1. gaseous Sb(OH)3: PBE0-D3(BJ) permanent electric dipole moment 1.77 D, highest occupied molecular orbital eigenvalue, ε_HOMO -8.13 eV, computed HOMO/LUMO gap, ΔEH-L 7.11 eV, zero-point vibrational energy (ZPVE) 103.8 kJ mol⁻¹, absolute entropy at 298 K (standard state) 347 J/(mol K), harmonic ν̃ of the most intense IR band 624 cm-1
2. gaseous In(SiH3)Cl2: ωB97X-D3(BJ) magnitude of the dipole moment 3.86 D
3. gaseous Ag(CO), name: carbonylsilver: ωB97M-V without VV10//ωB97X-D3(BJ) permanent electric dipole moment 0.69 D
4. gaseous SiH2(py), name: dihydrido(pyridine)silicon: ωB97M-V without VV10//ωB97X-D3(BJ) permanent electric dipole moment 6.70 D
5. gaseous As(vinyl)2, name: divinylarsenic: ωB97M-V without VV10//ωB97X-D3(BJ) permanent electric dipole moment 0.81 D
6. gaseous SnF4(py), name: tetrafluoro(pyridine)tin: ωB97M-V without VV10//ωB97X-D3(BJ) permanent electric dipole moment 9.46 D
7. gaseous BiMe2(OMe): PBE0-D3(BJ) permanent electric dipole moment 2.05 D, highest occupied molecular orbital eigenvalue, ε_HOMO -7.05 eV, computed HOMO/LUMO gap, ΔEH-L 6.38 eV, zero-point vibrational energy (ZPVE) 295.4 kJ mol⁻¹, absolute entropy at 298 K (standard state) 403 J/(mol K), harmonic ν̃ of the most intense IR band 1113 cm-1
8. gaseous Ag(iPr-amd), iPr-amd: N,N'-diisopropylacetamidinato: PBE0-D3(BJ) permanent electric dipole moment 0.96 D, highest occupied molecular orbital eigenvalue, ε_HOMO -5.18 eV, computed HOMO/LUMO gap, ΔEH-L 3.24 eV, zero-point vibrational energy (ZPVE) 637.3 kJ mol⁻¹, absolute entropy at 298 K (standard state) 507 J/(mol K), harmonic ν̃ of the most intense IR band 1562 cm-1
9. gaseous GaH3(py), name: trihydrido(pyridine)gallium: ωB97M-V without VV10//ωB97X-D3(BJ) permanent electric dipole moment 6.66 D
10. gaseous GeMe: PBE0-D3(BJ) permanent electric dipole moment 0.81 D, highest occupied molecular orbital eigenvalue, ε_HOMO -4.76 eV, computed HOMO/LUMO gap, ΔEH-L 2.12 eV, zero-point vibrational energy (ZPVE) 88.9 kJ mol⁻¹, absolute entropy at 298 K (standard state) 256 J/(mol K), harmonic ν̃ of the most intense IR band 589 cm-1
11. an isolated pair of neutral Ba and Hf atoms, lowest electronic state found, positive if the Hf end is positive: scalar-relativistic r²SCAN μ(R = 0.4 Å) 0.19 D, μ(R = 0.45 Å) 5.30 D, μ(R = 0.5 Å) 1.91 D, μ(R = 0.6 Å) -2.82 D, μ(R = 0.7 Å) -5.10 D, μ(R = 0.8 Å) -6.27 D
12. gaseous Al(NMe2)2(OH): PBE0-D3(BJ) permanent electric dipole moment 1.32 D, highest occupied molecular orbital eigenvalue, ε_HOMO -5.97 eV, computed HOMO/LUMO gap, ΔEH-L 5.50 eV, zero-point vibrational energy (ZPVE) 468.8 kJ mol⁻¹, absolute entropy at 298 K (standard state) 445 J/(mol K), harmonic ν̃ of the most intense IR band 2972 cm-1
13. gaseous Zn(nPr), name: propylzinc: ωB97M-V without VV10//ωB97X-D3(BJ) permanent electric dipole moment 0.57 D
14. gaseous TiCp2(NH2)2: PBE0-D3(BJ) permanent electric dipole moment 0.03 D, highest occupied molecular orbital eigenvalue, ε_HOMO -5.49 eV, computed HOMO/LUMO gap, ΔEH-L 4.94 eV, zero-point vibrational energy (ZPVE) 582.1 kJ mol⁻¹, absolute entropy at 298 K (standard state) 457 J/(mol K), harmonic ν̃ of the most intense IR band 821 cm-1
15. gaseous NiHBr, name: bromohydridonickel: ωB97M-V without VV10//ωB97X-D3(BJ) permanent electric dipole moment 2.32 D
16. gaseous TeH: PBE0-D3(BJ) (remark: spin-orbit coupling is treated only roughly) permanent electric dipole moment 0.15 D, highest occupied molecular orbital eigenvalue, ε_HOMO -6.45 eV, computed HOMO/LUMO gap, ΔEH-L 2.22 eV, zero-point vibrational energy (ZPVE) 12.9 kJ mol⁻¹, absolute entropy at 298 K (standard state) 213 J/(mol K), harmonic ν̃ of the most intense IR band 2153 cm-1
17. gaseous AlBr3(SMe2): PBE0-D3(BJ) permanent electric dipole moment 6.11 D, highest occupied molecular orbital eigenvalue, ε_HOMO -7.88 eV, computed HOMO/LUMO gap, ΔEH-L 7.18 eV, zero-point vibrational energy (ZPVE) 214.1 kJ mol⁻¹, absolute entropy at 298 K (standard state) 469 J/(mol K), harmonic ν̃ of the most intense IR band 468 cm-1
18. gaseous MoH2Cp2: PBE0-D3(BJ) dipole moment (magnitude) 1.26 D, orbital energy of the HOMO, ε_HOMO -4.93 eV, computed energy gap between the HOMO and LUMO 4.60 eV, zero-point vibrational energy (ZPVE) 487.4 kJ mol⁻¹, standard molar entropy S°_m(298 K) 386 J/(mol K)
19. gaseous POI2, name: diiodooxophosphorus: ωB97M-V without VV10//ωB97X-D3(BJ) permanent electric dipole moment 2.27 D
20. Rb + Pt system (two neutral atoms in free space), lowest electronic state found, positive when Pt carries the partial positive charge: scalar-relativistic r²SCAN μ(R = 0.8 Å) -2.84 D, μ(R = 0.9 Å) -2.32 D, μ(R = 1 Å) -2.42 D, μ(R = 1.1 Å) -2.61 D, μ(R = 1.2 Å) -2.86 D, μ(R = 1.3 Å) -3.19 D
21. gaseous InCl2(OPh), name: dichloro(phenoxo)indium: ωB97M-V without VV10//ωB97X-D3(BJ) permanent electric dipole moment 0.89 D
22. gaseous MoO2(OSiF(OSiH3)2)Br: ωB97X-D3(BJ) magnitude of the dipole moment 1.78 D
23. gaseous C6H5Cl, name: chlorobenzene: ωB97M-V without VV10//ωB97X-D3(BJ) permanent electric dipole moment 1.70 D, mean static electronic polarisability 12.4 Å³
24. gaseous Ta(SiH3)(CH3)3Cl: ωB97X-D3(BJ) magnitude of the dipole moment 2.05 D